Computed values

When PtCoSi₄ (space group C2/m, No. 12) is calculated with PBE, the electronic density of states near the Fermi level (within about 0.4 eV) is 0.204 states/eV per atom.

When Ti₂Zr₃HfN₆ (space group P3̄m1, No. 164) is calculated with LAK, the electronic density of states near the Fermi level (within about 0.4 eV) is 0.333 states/eV per atom.